r2SCAN+rVV10 predicts that the reaction O-H* + Ru(tmm)(CO)3 → O-Ru(CO)3(tmm·H)* (Ru(tmm)(CO)3 = tricarbonyl(trimethylenemethane)ruthenium) at a full inhibitor layer of trimethoxy(propyl)silane (bound by Si(nPr)(OMe)3 + H* → SiC5H13O2* + CH4O; 2.0 per nm²) on native oxide of tungsten, modeled as amorphous WO3 with 4.1 OH per nm² (1.46 nm² cell) (remark: not checked against measurements; a structure isn't fully relaxed; from a constrained structure, not a true saddle; one patch of a glass that a learned potential made; other bonds change too; the true top may be higher) has an ETS relative to the separated reactants of 0.87 eV, an activation barrier from the adsorbed state of 1.42 eV and an inhibitor-induced shift in transition-state energy (inhibited minus uninhibited surface, each at its best site) of 0.65 eV.
rev-vdW-DF2 on r2SCAN+rVV10 geometries gives the reaction P-O + H2O → P-OH + H-O of one molecule with one P-O bond in BPSG (Si28B6P4O75 model, Si:B:P = 14:3:2) (at one 1.57 Å bond picked as typical, with the attacked P bonded to 4 O, and the leaving O to 1 P and 1 Si at an angle of 127° to the bond) (remark: barely checked against measurements; the glass is a bond-switching model; other bonds change too; probably about 0.2 eV too low, to judge by coupled cluster on molecules; the highest of 3 saddles; the H passes by way of another atom; a higher saddle may lie on the way) a saddle-point energy (isolated molecule + pristine glass taken as zero) of 1.28 eV.
optB88-vdW//r2SCAN+rVV10 predicts that the reaction [C2F3O2]* + MoO2Cl2 → Cl* + [C2F3O2]MoO2Cl* at a full inhibitor layer of CF3COOH (bound by CF3COOH → C2O2F3* + ½ H2; 5.6 per nm²), less one molecule per cell, on bare TiN(100) surface (1.78 nm² cell) (remark: not checked against measurements; an unconfirmed saddle) has an ETS relative to the separated reactants of 1.32 eV and an activation barrier from the adsorbed state of 3.04 eV.
HSE06-D3(BJ)//r2SCAN+rVV10 gives the reaction O-H* + Ru(tmm)(CO)3 → O-Ru(CO)3(tmm·H)* (Ru(tmm)(CO)3 = tricarbonyl(trimethylenemethane)ruthenium) at a full inhibitor layer of (tert-butyl)(dimethylamino)dimethylsilane (bound by SiMe2(tBu)(NMe2) + H* → SiC6H15* + C2H7N; 2.1 per nm²), less one molecule per cell, on amorphous SiO2 with 4.1 OH per nm² (1.45 nm² cell) (remark: not checked against measurements; from a constrained structure, not a true saddle; one patch of a glass that a learned potential made; the slab has a lower form) an ETS relative to the separated reactants of 0.63 eV, an activation barrier from the adsorbed state of 1.31 eV and an inhibitor-induced shift in transition-state energy (inhibited minus uninhibited surface, each at its best site) of 0.51 eV.
PBE0-D3(BJ) on r2SCAN+rVV10 geometries gives the reaction Si-OH + HF → Si-F + H2O of one molecule with one Si-OH bond in non-crystalline SiO2 with 1 mol of OH per 6 mol of Si (simulation cell Si36O75H6) (at one 1.61 Å bond picked as typical, with the attacked Si bonded to 4 O, and the leaving O to 1 H and 1 Si at an angle of 119° to the bond) (remark: barely checked against measurements; the glass is a bond-switching model; probably about 0.2 eV too low, to judge by coupled cluster on molecules; a higher saddle may lie on the way) a saddle-point energy (isolated molecule + pristine glass taken as zero) of 0.79 eV and an activation energy relative to the molecule's lowest-energy state next to the bond of 1.15 eV.
rev-vdW-DF2//r2SCAN+rVV10 predicts that the reaction Ta(NMe2)5 → Ta(NMe2)4* + NMe2* (Ta(NMe2)5 = pentakis(dimethylamido)tantalum) on amorphous Al2O3 surface bearing 7.2 OH groups per nm² (1.11 nm² cell) (remark: r2SCAN+rVV10 missed its lab check on barriers; a higher saddle may lie on the way; a lower path may exist; crowded by its periodic images; one patch of a glass that a learned potential made; other bonds change too; the slab has a lower form) has an ETS relative to the separated reactants of 1.42 eV.
rev-vdW-DF2//r2SCAN+rVV10 gives the reaction Ru(EtCp)2 → Ru(EtCp)* + EtCp* (Ru(EtCp)2 = bis(ethylcyclopentadienyl)ruthenium) on amorphous HfO2 surface bearing 6.7 OH groups per nm² (1.19 nm² cell) (remark: r2SCAN+rVV10 missed its lab check on barriers; one patch of a glass that a learned potential made; the saddle may be that of another motion) an ETS relative to the separated reactants of 2.15 eV.
r2SCAN+rVV10 gives the reaction HfCp(NMe2)3 → Hf(C5H5)(NMe2)2* + NMe2* (HfCp(NMe2)3 = (cyclopentadienyl)tris(dimethylamido)hafnium) at a full inhibitor layer of butanoic acid (bound by nPrCOOH → C4H7O* + O* + ½ H2; 4.0 per nm²) on bare W(110) (1.48 nm² cell) (remark: not checked against measurements; from a constrained structure, not a true saddle) an ETS relative to the separated reactants of 2.52 eV, an activation barrier from the adsorbed state of 3.55 eV and an inhibitor-induced shift in transition-state energy (inhibited minus uninhibited surface, each at its best site) of 5.48 eV.
rev-vdW-DF2//r2SCAN+rVV10 gives the reaction [C5H9O2]* + HfCl4 → Cl* + [C5H9O2]HfCl3 at a full inhibitor layer of pivalic acid (bound by tBuCOOH + NH2* → C5H9O2* + NH3; 3.4 per nm²), less one molecule per cell, on amorphous Si3N4 with 4.3 NH2 and 4.3 NH per 100 Å² of surface (1.16 nm² cell) (remark: not checked against measurements; an unconfirmed saddle; its edge-sharing tetrahedra may be unusually reactive; one patch of a glass that a learned potential made; the slab has a lower form) an ETS relative to the separated reactants of 0.73 eV and an activation barrier from the adsorbed state of 1.77 eV.
optB88-vdW//r2SCAN+rVV10 gives the reaction [C6H6N]* + Hf(NMe2)4 → NMe2* + [C6H6N]Hf(NMe2)3 (Hf(NMe2)4 = tetrakis(dimethylamido)hafnium) at a full inhibitor layer of aniline (bound by aniline + OH* → C6H6N* + H2O; 4.2 per nm²), less one molecule per cell, on Cu2O(100) surface bearing 5.6 bridging OH groups per nm², representing the native oxide of copper (1.43 nm² cell) (remark: not checked against measurements; a higher saddle may lie on the way; an unconfirmed saddle) an ETS relative to the separated reactants of 1.33 eV and an activation barrier from the adsorbed state of 2.50 eV.
r2SCAN+rVV10 gives the reaction Ru(C6H6)(chd) → Ru(chd)* + C6H6* (Ru(C6H6)(chd) = (benzene)(1,3-cyclohexadiene)ruthenium) at a full inhibitor layer of acetic acid (bound by AcOH → C2H3O2* + ½ H2; 7.6 per nm²) on Ru(0001) (clean surface) (1.57 nm² cell) (remark: not checked against measurements; a structure isn't fully relaxed; a surface atom is drawn up, over an unknown barrier; the top may be a constrained point on the way into the layer) an ETS relative to the separated reactants of 5.89 eV and an inhibitor-induced shift in transition-state energy (inhibited minus uninhibited surface, each at its best site) of 8.99 eV.
r2SCAN on r2SCAN+rVV10 geometries gives the reaction Si-H + HF → Si-F + H2 of one molecule with one Si-H bond in hydrogenated a-Si containing 10 atomic percent hydrogen (represented by H12Si108) (at one 1.49 Å bond picked for a low transition state, with the attacked Si bonded to H at 1.49, H at 1.49, Si at 2.30 and Si at 2.30 Å, and the leaving H to Si at 1.49 Å, the 2nd of 2 such) (remark: barely checked against measurements; a learned potential made the glass; other bonds change too; some cells of the glass have a lower form; probably about 0.2 eV too low, to judge by coupled cluster on molecules; the highest of 2 saddles) a saddle-point energy (isolated molecule + pristine glass taken as zero) of 1.17 eV.